According to rev-vdW-DF2//r2SCAN+rVV10, the reaction H(surface) + 1/2 F2(g) → F(surface) + 1/2 H2(g) on Si(110):H (one H per top Si atom) after 7.2 nm⁻² of the H is displaced by F (simulation cell with a 1.25 nm² cross-section parallel to the surface) (remark: r2SCAN+rVV10 missed its lab check on metals) has a mean energy of reaction for building up this coverage from zero of -3.65 eV.

At the HSE06 on r2SCAN geometries level, an O atom (neighbours In at 2.09 Å (which has 5 O), In at 2.18 Å (5 O), In at 2.27 Å (5 O), In at 2.41 Å (5 O); 2.61 Å from the defect) at an O vacancy (charge 0; the missing O was bonded to 2 In and 1 Ga; nearest metals In at 1.6 Å, In at 1.8 Å, Ga at 2.8 Å, In at 3.2 Å and In at 3.9 Å) in amorphous In-Ga-Zn oxide (In:Ga:Zn = 4:1:1) (remark: such values missed their lab check; a learned potential made the glass; includes a lasting rearrangement of the glass) shows a ¹⁷O quadrupole coupling constant (C_Q) of 2.70 MHz and an asymmetry ηQ of the quadrupole coupling tensor of 0.85.

At the r2SCAN with semicore states level, an O atom (bonded to 2 In and 1 Ga at 1.86 to 2.32 Å) in amorphous In-Ga-Zn-O (In:Ga:Zn = 10:1:1) (no defects, quench #4) (remark: such values missed their lab check; a learned potential made the glass) shows a ¹⁷O quadrupole coupling constant (C_Q) of 4.77 MHz.

According to transition-state theory on optB88-vdW//r2SCAN+rVV10, trimethylaluminium adsorbed on a full inhibitor layer of acetic acid (bound by AcOH + OH* → C2H3O2* + H2O; 3.4 per nm²) on amorphous SiO₂ with 4.1 OH/nm² (cell footprint 1.45 nm²) (remark: not checked against measurements; one patch of a glass that a learned potential made; the slab has a lower form; with estimated vibrations) has an Arrhenius parameter Ea of molecular desorption at 250 °C of 1.21 eV, a lg(k_des/s⁻¹), molecular desorption, T = 150 °C of 4.4, a lg(k_des/s⁻¹), molecular desorption, T = 250 °C of 7.2 and a lg(k_des/s⁻¹), molecular desorption, T = 350 °C of 9.0.

According to ωB97X-D3(BJ), the gas-phase reaction Ru(tmm)(CO)2 + SiH3NHSiH3 → RuH(N(SiH3)2)(tmm)(CO)2 (second reactant: a molecular model of an imide bridge; surface modeled: silicon nitride; tmm: trimethylenemethane) (remark: the pair has a much lower bound form, so the molecule may stay on the site instead; a species has a lower, rearranged form; a species is a high-lying triplet, not what would really form) has a reaction entropy ΔSr (298 K, 1 bar) of -161.8 J/(mol K) and a ZPE contribution to the enthalpy of reaction of -12.9 kJ mol⁻¹.

According to HSE06, one added water molecule (whole or as two hydroxyls) in amorphous In2O3 (at a site beside a void where it rests at charge 0 as two hydroxyls, with O bonded to In at 2.14 Å, In at 2.20 Å, and O bonded to In at 2.15 Å, In at 2.22 Å, In at 2.23 Å) (remark: a learned potential made the glass; not checked against measurements, and a related check on crystals missed; one site in one model) has a relative energy of the two-OH form (intact molecule taken as zero) of -0.71 eV.

According to r2SCAN + T-matrix and Boltzmann transport, a substitutional C impurity at the O site in magnesia (MgO) in Fm3̄m (1×10²⁰ cm⁻³ of defects in the -2 charge state, neglecting phonon-carrier scattering) (remark: this method missed its lab check on dopants that give free carriers; the defect's scattering is probably a little low) has a LTC at 300 K with the defect modelled solely by changes in interatomic force constants of 45.8 W/m-K.

At the r²SCAN level, ullmannite-type PdSbS in P2₁3 (r2SCAN-optimized geometry) shows a G/A (ballistic) across (001) of 0.222 ×10¹⁵ S/m², a G/A (ballistic) across (110) of 0.215 ×10¹⁵ S/m² and a G/A (ballistic) across (111) of 0.215 ×10¹⁵ S/m².

According to rev-vdW-DF2, SiCl₃ adsorbate on NbSi₂(101̄2), Si-terminated has a net atoms-in-molecules (AIM) charge of the adsorbate of -0.55 e, an adsorption-induced work function change at a coverage of one adsorbate per 1.53 nm² of 0.30 eV and a highest harmonic vibrational frequency of the adsorbate of 473 cm-1.

At the PBEsol + Landauer transport level, Cl substituting for Ti at the (101) twin boundary in C54 TiSi2 (1.24 solute atoms per nm², with a the shortest axis and c the longest) (remark: the same calculation in r2SCAN missed its lab check on pure metals' clean boundaries; may not be converged) shows a solute-induced increase in specific grain boundary resistance of 0.594 fΩ m², a specific resistance of 1.56 fΩ m², an average electron reflection coefficient of 50.1 % and a Landauer–Büttiker conductance per unit area of 0.3206 ×10¹⁵ S/m².

At the r2SCAN+rVV10 level, Mg-substituted polar orthorhombic ZrO₂ with Mg on 3.12% of cation sites and 1.56% of the O sites vacant to compensate it (σ = 0, Zr₃₁MgO₆₃ SQS (one configuration), monodomain, direction 1 = longest axis, direction 3 = +P defined from the fluorite structure) (remark: not checked against measurements) shows a piezoelectric coefficient e33 of -1.47 C/m², a piezoelectric coefficient e31 of -1.49 C/m², a piezoelectric coefficient e32 of -1.84 C/m², a piezoelectric coefficient e15 of -0.24 C/m² and a piezoelectric coefficient e24 of 0.71 C/m².

According to binary-encounter-Bethe (BEB) theory on Hartree-Fock orbitals with an ωB97M-V threshold, gaseous B(OiPr)2 (name: diisopropoxoboron) (remark: not checked against measurements) has an electron collisional ionisation rate coefficient in a Maxwellian plasma with kT_e = 2 eV of 4.6e-16 m³/s, an electron collisional ionisation rate coefficient in a Maxwellian plasma with kT_e = 3 eV of 3.2e-15 m³/s, an electron collisional ionisation rate coefficient in a Maxwellian plasma with kT_e = 5 eV of 2.1e-14 m³/s and an electron collisional ionisation rate coefficient in a Maxwellian plasma with kT_e = 10 eV of 1.2e-13 m³/s.

At the HSE06 on r2SCAN geometries level, an In atom (bonded to 5 O at 2.03 to 2.28 Å) in amorphous In-Zn oxide (In:Zn = 1:1) (defect-free, quenched sample 1) (remark: such values missed their lab check, which had only other elements; a learned potential made the glass; the sign means little, as η is near 1) shows a QCC C_Q for In-115 of -264 MHz.

At the r²SCAN level, an O atom (bonded to 2 In and 1 Zn at 1.96 to 2.05 Å) in amorphous In-Ga-Zn oxide (In:Ga:Zn = 2:1:2) (defect-free, quenched sample 1) (remark: such values missed their lab check; a learned potential made the glass) shows a ¹⁷O quadrupole coupling constant (C_Q) of -4.04 MHz and an asymmetry ηQ of the quadrupole coupling tensor of 0.87.

According to PBEsol, Al₀.₈₃Sc₀.₁₇N in the rock-salt (B1) structure with O replacing 6.25% of the anions and 2.08% of the cation sites left vacant for charge compensation (no applied stress, one SQS realization with cell contents Al₃₉Sc₈N₄₅O₃) (remark: the same calculation in r2SCAN+rVV10 missed its lab check) has an energy relative to the wurtzite phase of 104.4 meV per formula unit.

According to RPBE on r2SCAN+rVV10 geometries, isolated Ti atom on free-standing monolayer 1H-MoS₂ stretched biaxially by 2%, with two closest-spaced S vacancies on opposite faces (remark: the same calculation in r2SCAN+rVV10 missed its lab check) has an E_sheet + E_free atom − E_sheet+atom at the most stable site of 4.70 eV, a saddle-point energy for permeation relative to the free atom of -1.83 eV, an energy change from an adatom on the pristine sheet to the most stable site of -2.59 eV and a relative energy of the pass-through transition state (zero: adatom on pristine sheet) of 0.28 eV.